DFT results

crystal; symmetry; method; ΔEf [eV/atom]
Li₂MnAgP₂; P4/nmm; DFT (r2SCAN); -0.47
ScNbCo4; F-43m; DFT (PBEsol); -0.26
BaCd₂Bi₂; Pnma; DFT (r2SCAN); -0.54
ordered Hg₀.₅Cd₀.₅Se; I4̄2d; r²SCAN+rVV10; -0.47
CsBiTh₂O₆; Fm3̄m; r²SCANh; -2.47
Li₅OBr₃; P4/mmm; DFT (PBE); -1.58
Mg₆Bi₂PN; Fm3̄m; r²SCAN+rVV10; -0.59
RbBeCl₃; P3₁; r²SCAN+rVV10; -1.97